Computed values

With r2SCAN+rVV10, we obtain for a Br atom (in Br3Hf; bonded to Hf) of the adsorbed product of the step O-H* + HfBr4 → O-HfBr3* + HBr on OH-terminated m-HfO$_{2}$($\bar{1}$11) (terminal OH: 2.3 nm⁻², bridging OH: 2.3 nm⁻²) (at a coverage of 0.76/nm²) (remark: the product may have lower forms) a bromine–hafnium bond length of 2.51 Å and a z coordinate relative to the highest non-hydrogen atom of the slab without adsorbate of 2.7 Å.